Formula, Symmetry, System, Method, Remark, Result
"a-InGaZnO₄ (low density, 4.75 g/cc)", -, "O atom (bonded to 1 In and 2 Ga at 1.81 to 2.14 Å), quenched, defect-free, sample ID 3", r²SCAN with semicore states, such values missed their lab check; a learned potential made the glass, ¹⁷O quadrupole coupling constant (C_Q) 5.30 MHz
gas-phase ligand exchange Pt(acac)2 + AlCl3 → Pt(acac)Cl + Al(acac)Cl2, -, acac: acetylacetonate, PW6B95-D3(BJ)//ωB97X-D3(BJ), not checked against measurements, 298 K reaction enthalpy -28.0 kJ mol⁻¹
intermediate in the aqueous cleavage of the Si-Si bond of SiH3-SiH3 (a cluster model of silicon) by NH3, -, "3 further explicit waters, etchant at 1 mol/L, direct path with no adduct; at this point: with the bond broken and a new group on the center", B3LYP-D4/C-PCM, -, length of the Si–Si bond to the leaving group 4.016 Å; new Si–N bond length 1.825 Å; entering group–reaction centre–leaving group bond angle 93 deg
a-HfO₂ with a surface OH coverage of 6.7 per nm², -, "reaction PCl3 → PCl2* + Cl*, surface cell area 1.19 nm²", ωB97M-V//r²SCAN+rVV10, r2SCAN+rVV10 missed its lab check on barriers; an unconfirmed saddle; one patch of a glass that a learned potential made; other bonds change too, "activation energy Ea referenced to the adsorbed state 0.48 eV; transition-state level, with the zero of energy at the separated reactants -0.39 eV"
"a-SiOCN (11 at.% H, Si₄₀O₄₀N₁₈C₁₀H₁₄ supercell)", -, one triplet O2 molecule, PBE0-D3(BJ) on r²SCAN+rVV10 geometries, not checked against measurements; the glass is a bond-switching model; the search can miss sites where the gas takes an electron or reacts, "insertion energy at the most favorable site (from the gas phase, negative when bound, median across 5 cells) -0.23 eV"
4H-SiC, -, "defect pair of a vacancy on the carbon sublattice and a titanium atom occupying a silicon lattice site (V_{C}–Ti_{Si}), 4H polytype, charge +1, spin 1/2, on the hexagonal site of C and the quasi-cubic site of Si, about Cs symmetry, nucleus: Ti with 3 C at 2.00 to 2.13 Å, part of the defect and with the most spin", r²SCAN on HSE06 geometries, "transition-metal guests' couplings missed their lab check; much of the isotropic part may be the PAW potential's error; the orbital term is left out, and may be large; in a test radical the isotropic part was over 25% off the all-electron value", ⁴⁷Ti isotropic hyperfine coupling constant -5.27 MHz
"thermal ALD of Ru on Ru(0001) from [RuCl2(CO)3]2, then O3, then H2", -, "doses: 10 Pa for 2 s then 100 Pa for 10 s then 100 Pa for 10 s, with 5 s purges", a mean-field microkinetic model on RPBE//rev-vdW-DF2 (worse than guessing on published processes), "this model missed its lab check; the model has no sink for the precursor's carbon, so any that stays limits growth; no sign that the precursor is stable", high-temperature end of the ALD window for a scan from 50 to 400 °C 350 °C
amorphous In-Ga-Zn oxide (In:Ga:Zn = 1:3:2), -, "O atom (neighbours Ga at 1.91 Å (which has 4 O), Zn at 2.00 Å (4 O), In at 2.16 Å (4 O), Zn at 2.22 Å (4 O); 3.09 Å from the defect) at an O vacancy holding one H (charge 0; as H on metal; the missing O was bonded to 2 In and 1 Ga; nearest metals In at 1.7 Å, In at 2.0 Å, Ga at 2.2 Å, Zn at 3.4 Å and Zn at 3.5 Å)", r2SCAN meta-GGA, a learned potential made the glass; this form is never the stable one in HSE06, atomic s spin population ρs in the PAW sphere 0.005 electrons; p contribution to the atom's net spin in its projector augmented-wave (PAW) sphere 0.030 electrons
fluorine-functionalized amorphous Al₂O₃ at a coverage of 7.2 F/nm², -, "reaction SiMe3(NMe2) → SiMe3* + NMe2* (SiMe3(NMe2) = (dimethylamino)trimethylsilane), surface cell area 1.11 nm²", r²SCAN+rVV10, this method missed its lab check on barriers; one patch of a glass that a learned potential made; the slab has a lower form, "activation energy Ea referenced to the adsorbed state 2.07 eV; transition-state level, with the zero of energy at the separated reactants 0.16 eV"
O interstitial inside the layer of free-standing monolayer 2H-MoSe₂, -, -, HSE06 hybrid DFT, such values missed their lab check, transition level ε(0/+1) measured from the VBM -0.12 eV; transition level ε(0/+1) measured down from the CBM 2.10 eV; ε(+1/0) − E_vac -5.85 eV
N on S's site beside a vacancy of S across the layer in free-standing monolayer 2H-WS2, -, -, rev-vdW-DF2, not checked against measurements, "Eb (neutral pair from neutral constituents, positive if bound) 0.35 eV"
"free-standing h-BN monolayer with one hexagonal ring removed and its 6 rim atoms each terminated with one H, plus one Ta adatom", -, -, r²SCAN+rVV10, not checked against measurements; leaving the opening costs more; a lower state that displaces an atom of the sheet isn't counted, penetration barrier through the sheet from the most stable site 0.32 eV
ion-pair production in the gas phase (e + InH₂(NH₂) → InH₂⁺ + NH₂⁻ + e), -, -, ωB97M-V//ωB97X-D3(BJ), not checked against measurements, thermochemical threshold Eth(0 K) 9.29 eV
NiAl, "Pm3̄m, #221", "(5 1̄ 1) facet, unreconstructed, vicinal to Al-ended (100), second lowest-energy edge termination in PBEsol at midway chemical potentials, whose least coordinated atom is Al with 6 neighbours, stoichiometric", DFT (PBEsol), not checked against measurements, surface energy (chemical potentials midway between the pure elements' limits) 2.25 J m⁻²
gaseous As(OH)2, -, name: dihydroxoarsenic, r²SCAN-D4//ωB97X-D3(BJ), not checked against measurements, vertical IP 7.83 eV; adiabatic ionisation energy 7.56 eV; vertical electron affinity 0.13 eV; adiabatic electron affinity 0.68 eV; anion VDE 0.90 eV
gas-phase ion-pair formation e⁻ + FeCp(CO)2 → Fe(CO)2⁺ + Cp⁻ + e⁻, -, -, PBE0-D3(BJ)//ωB97X-D3(BJ), not checked against measurements, thermochemical threshold Eth(0 K) 8.51 eV
"tBuCOOH adsorbed on hydroxylated monoclinic ZrO2(-111), with 4.5 bridging OH per nm²", -, "coverage 0.75 per nm², reacted: split into C5H9O2 (on Zr) and H (on O), 1 O-H bond opened", ωB97M-V//r²SCAN+rVV10, not checked against measurements; other products may be lower, "reaction energy for chemisorption from the gas, with reaction at the surface (negative = exothermic) -1.98 eV"
β-Si₃N₄(0001) surface with 6.0 NH₂ and 6.0 NH groups per nm², -, "O atom (bonded to H and C; accepting an H bond from N, donating an H bond to O) of intact adsorbed hexafluoroacetylacetone (enol), coverage 0.67 × 10¹⁴ cm⁻²", PBEsol ΔSCF on r²SCAN+rVV10 geometries, "its lab check passed, but had no case like this; at best metastable, as a reacted form is lower", "O 1s binding energy (referenced to the vacuum level of the adsorbate-free surface, calibrated to one measured line) 536.01 eV"
Si(111) with each topmost Si atom capped by a single H, -, "gain peak (mostly the Si-H stretch of SiH bonded to three Si; the lower in wavenumber of 2 such) in the infrared difference spectrum (after less before, reacting groups only, field normal to the surface, 20 cm-1 line width) of the step Si-H* + Hf(NEtMe)4 → Si-Hf(NEtMe)3* + HNEtMe, 1.2 nm² surface cell", r²SCAN+rVV10, the product may have lower forms, harmonic frequency ω 2118 cm^-1
amorphous ternary oxide containing gallium and zinc in a mole ratio of 2 to 1, -, "O atom (bonded to 2 Ga and 1 Zn at 1.83 to 1.99 Å) (the lower in coupling of 2 such), quenched, defect-free, sample ID 1", r²SCAN with semicore states, "such values missed their lab check; a learned potential made the glass; the sign means little, as η is near 1", ¹⁷O quadrupole coupling constant (C_Q) -4.86 MHz
Si₂N₂O, "Cmc2₁, #36", "defect pair of a vacancy on the nitrogen sublattice and an oxygen-on-nitrogen antisite defect (V_{N}–O_{N}), charge +1, spin 1/2, about C1 symmetry, nucleus: Si with 1 O at 1.63 Å and 1 N at 1.74 Å, 2.56 Å from the atom with the most spin", r²SCAN on HSE06 geometries, this charge is never the stable one, atomic spin population (Voronoi partitioning) 0.226 electrons
dissociative attachment process e + MnOCl → Cl⁻ + MnO in the gas phase, -, -, CCSD(T)//ωB97X-D3(BJ), not checked against measurements, thermochemical threshold Eth(0 K) 0.19 eV
clean Mo(110), -, "MoCl5 adsorbed on a full inhibitor layer of aniline (bound by aniline → C6H6N* + ½ H2; 2.6 per nm²), less one molecule per cell,, surface cell area 1.54 nm²", transition-state theory on rev-vdW-DF2//r²SCAN+rVV10, not checked against measurements; with estimated vibrations, Arrhenius parameter Ea of molecular desorption at 400 °C 5.76 eV; log10 of the rate constant for non-dissociative desorption in s⁻¹ at 250 °C -37.5; log10 of the rate constant for non-dissociative desorption in s⁻¹ at 400 °C -25.1; log10 of the rate constant for non-dissociative desorption in s⁻¹ at 550 °C -17.2
Al₂O₃/Ga-terminated GaAs(001), -, model's 8 O atoms bonded to two Ga and one Al in the amorphous Al2O3 in a stack, PBEsol on HSE06 geometries, atoms' shifts narrowly missed their lab check; one small model of the interface, "mean initial-state O 1s BE shift vs. the mean line inside the a-Al₂O₃ 0.28 eV; lowest initial-state O 1s BE shift with respect to the average line position inside the a-Al₂O₃ 0.09 eV; O 1s ΔBE_max (initial state, vs. a-Al₂O₃ interior mean) 0.51 eV"
CH₃CH₂CH₃* → CH₃CHCH₃* + H* on the Al-terminated Al₃Ti(110) surface, -, -, harmonic transition-state theory on r²SCAN+rVV10//rev-vdW-DF2, the same calculation in rev-vdW-DF2 missed its lab check on barriers, "log10 of the forward rate constant in s⁻¹ at 200 °C -3.2; log10 of the forward rate constant in s⁻¹ at 300 °C -0.6; log10 of the forward rate constant in s⁻¹ at 400 °C 1.3; log10 of the reverse rate constant in s⁻¹ at 300 °C, per site at unit coverages 4.9; log10 of the reactive uptake coefficient per gas-surface collision at T = 300 °C -13.4"
La-doped HfO₂/SiO₂ bilayer on the Si(001) substrate, -, O atom (bonded to 2 Si at 1.62 to 1.73 Å with an angle of 153°; 1.7 Å from the defect's centre; at the Si/SiO2 interface at the channel's upper face) at a Si dangling bond (backed by two Si and one O) (charge -1; 0.2 Å into the Si from the Si/SiO2 interface at the channel's upper face) in a stack, r²SCAN ΔSCF on HSE06 geometries, atoms' shifts narrowly missed their lab check; one small model of the interface, O 1s binding energy shift with respect to the average peak position within the amorphous SiO₂ on top of the channel without the defect -2.15 eV
gaseous Mo(NtBu)Cl, -, name: (tert-butylimido)chloromolybdenum, PBE0-D3(BJ)//ωB97X-D3(BJ), not checked against measurements, vertical IP 7.83 eV; adiabatic ionisation energy 7.31 eV; vertical electron affinity 0.93 eV; adiabatic electron affinity 1.01 eV; anion VDE 1.03 eV
clean C54-TiSi₂(001), -, "surface Si atom (bonded to 4 Ti and 3 Si, and to Ga of the adsorbate; level with the adsorbate-free surface's top heavy atom) beside reacted GaMe3 (split into C2H6Ga (on Si and Ti) and CH3 (on Si and Ti)), coverage 0.64 × 10¹⁴ cm⁻²", r²SCAN on r²SCAN+rVV10 geometries, "the thin slab distorts; the surface is metastable, as it has a lower form; other products may be lower", "Bader effective charge of silicon in the ground state -0.59 e; final-state partial charge on Si from Bader analysis, including the charge of the core hole -1.13 e"
gas-phase dissociative ionization e⁻ + Sn(allyl)Cl3 → Sn(allyl)Cl2 + Cl⁺ + 2 e⁻, -, -, ωB97M-V//ωB97X-D3(BJ), not checked against measurements, thermochemical threshold Eth(0 K) 16.63 eV
single tungsten adatom on a bare AlN(101̄0) surface, -, -, r²SCAN+rVV10, this method missed its lab check on barriers; assumes that the spin changes freely along the path, Ea for hopping along the fast-diffusion direction 0.383 eV
Σ83 (735)[11-2] symmetric tilt grain boundary in rock-salt MgO, -, -, DFT (PBEsol), not checked against measurements, grain boundary energy 2.438 J m⁻²
SiIOH(ads) → OH(ads) + SiI(ads) on Si-terminated t-WSi₂(112), -, -, rev-vdW-DF2, -, O-Si bond length in the transition state (breaking bond) 1.77 Å; TS imaginary mode frequency with a frozen slab (absolute value) 121 cm^-1; net Bader charge of the adsorbate at the transition state -0.29 e; ZPE correction to the forward barrier -0.02 eV